{"compound": "P on C's site with added H near the SiO2/4H-SiC(11-20) interface", "system": "2.1 Å into the 4H-SiC from interface 1", "method": "TASK", "remark": "one site in one model; shallow levels aren't counted; includes a wider rearrangement of the stack", "thermodynamically stable charge state with EF at the 4H-SiC valence band maximum [e]": 2, "stable charge state at the CBM of 4H-SiC [e]": 0.00}